Simulation summary

crystal; symmetry; case; method; D(E) averaged from about 0.2 eV below to about 0.2 eV above EF [states/eV per atom]; mean Fermi speed [10⁵ m/s]
orthorhombic AgBi; Cmcm, no. 63; keeping the AgSn lattice; DFT (LDA); 0.358; 10.95